Simulation summary

rev-vdW-DF2 run on Al(N(CH3)2)F2 adspecies on the (110) surface of Al/Ir-terminated IrAl finished: shortest adsorbate-to-substrate Al–Ir bond distance = 2.47 Å, shortest Al(adsorbate)–Al(surface) bond length = 2.84 Å, shortest adsorbate-to-substrate N–Al bond distance = 2.02 Å, shortest adsorbate-to-substrate F–Al bond distance = 1.91 Å, length of the Al–N bond in the adsorbed state = 1.95 Å, length of the C–N bond in the adsorbed state = 1.48 Å